DD-PBE0 on HSE06 geometries run on 4H-silicon carbide (space group P6_3mc, #186), O(i) defect, 4H polytype, charge state +1, S = 1/2, approximately Cs symmetry finished: integrated spin density summed over all C sites = 0.86 electrons, integrated spin density summed over all O sites = 0.05 electrons, integrated spin density summed over all Si sites = 0.08 electrons
HSE06 on r2SCAN geometries run on amorphous indium gallium zinc oxide with an atomic ratio of In:Ga:Zn = 5:1:3, O atom (bonded to 4 In at 2.16 to 2.35 Å), defect-free, melt-quenched sample 1 (remark: such values missed their lab check; a learned potential made the glass) finished: oxygen-17 quadrupolar coupling C_Q = -2.49 MHz
CCSD(T)//ωB97X-D3(BJ) run on the gas-phase dissociative electron attachment e⁻ + InH2F → InH2⁻ + F (remark: not checked against measurements) finished: minimum energy thermochemically required for the reaction at 0 K = 3.72 eV
transition-state theory on r2SCAN+rVV10 run on amorphous SiO2 with 4.1 OH per 100 Å² of surface, reaction O-[C3H9Si]* + Ru(EtCp)2 → O-Ru(EtCp)* + [C3H9Si]EtCp (Ru(EtCp)2 = bis(ethylcyclopentadienyl)ruthenium) at a full inhibitor layer of (dimethylamino)trimethylsilane (bound by SiMe3(NMe2) + H* → SiC3H9* + C2H7N; 2.8 per nm²), less one molecule per cell,, in-plane cell area 1.45 nm², pressure of the gas 10 Pa (remark: not checked against measurements; a higher saddle may lie on the way; from a constrained structure, not a true saddle; one patch of a glass that a learned potential made; the slab has a lower form; with estimated vibrations) finished: log10 of the prefactor of the reaction from the adsorbed state in s⁻¹ at 250 °C = 11.1, log k (base 10, k in s⁻¹) for the surface reaction from the adsorbed state at 250 °C = -26.5
LDA + Landauer transport run on interface between fcc Cu(111) and B20-type CoSi(001), bottom-up sequence, lattice matching 14:4 (surface cells), largest strain 0.5%, in-plane rotation of close-packed rows 8° per successive crystal (remark: the same calculation in r2SCAN missed its lab check on sharp joins of pure metals; an idealized interface; sensitive to the cell, as the crystal has few channels; its magnetic state is unsure) finished: specific resistance = 21.5 fΩ m², electron reflection coefficient R (mean), bottom Cu side incidence = 96.8 %, mean electron reflection probability, upper CoSi side = 56.0 %, Landauer conductance per unit area = 0.03557 ×10¹⁵ S/m²
optB88-vdW//rev-vdW-DF2 run on surface reaction AlH(ads) → Al(ads) + H(ads) on Co(0001) (remark: this method puts whole depositions too far uphill) finished: ΔE_rxn (species adsorbed separately) = -0.06 eV
rev-vdW-DF2//r2SCAN+rVV10 run on amorphous Al2O3 with 7.2 OH per nm², reaction O-H* + MoO2Cl2 → O-MoO2Cl* + HCl at a full inhibitor layer of chlorotrimethylsilane (bound by SiMe3Cl + H* → SiC3H9* + HCl; 2.7 per nm²), less one molecule per cell,, 1.11 nm² cell (remark: not checked against measurements; one patch of a glass that a learned potential made; the slab has a lower form) finished: apparent activation energy relative to the separated reactants = 0.10 eV, Ea from the adsorbed state = 1.03 eV, ΔE_rxn (separated reactants → adsorbed products) = -0.48 eV, net reaction energy with reactants and products at infinite separation = -0.13 eV
r2SCAN run on nickel monoaluminide (space group Pm-3m, #221), [111] compression with full transverse and shear relaxation (remark: past the first instability in r2SCAN) finished: d(Ni–Al) of the most stretched bond at compressive strain εc = 24% = 2.539 angstrom, d(Ni–Al) of the most stretched bond at compressive strain εc = 26% = 2.550 angstrom, d(Ni–Al) of the most stretched bond at compressive strain εc = 28% = 2.564 angstrom, d(Ni–Al) of the most stretched bond at compressive strain εc = 30% = 2.576 angstrom
B2GP-PLYP-D3(BJ)//ωB97X-D3(BJ) run on the gas-phase dissociation GeH2(tBu) → GeH2 + tBu (remark: not checked against measurements) finished: bond dissociation energy D_0 = 1.87 eV
RPBE ΔSCF on r2SCAN+rVV10 geometries run on clean (010)-oriented NiSi surface (Pnma convention, b shorter than a and c), surface Ni atom (bonded to 4 Si, and to Se of the adsorbate; 0.2 Å above the adsorbate-free surface's top heavy atom) beside intact adsorbed H2Se, adsorbed at an areal density of 0.89/nm² (remark: its lab check passed, but had no case like this; the thin slab distorts; the surface is metastable, as it has a lower form; at best metastable, as a reacted form is lower) finished: Ni 2p3/2 core-level shift with respect to the substrate line = -0.67 eV
r2SCAN+rVV10//rev-vdW-DF2 run on CCHCH2CH(O)CHC adsorbed on W(110) (remark: the same calculation in rev-vdW-DF2 missed its lab check) finished: reaction energy to form it from the gases CH4, H2O and H2 = 3.89 eV
r2SCAN-D4//ωB97X-D3(BJ) run on gas-phase dissociative ionization e⁻ + GeCl4(py) → GeCl4⁺ + pyridine + 2 e⁻, py: pyridine (remark: not checked against measurements) finished: minimum energy thermochemically required for the reaction at 0 K = 11.26 eV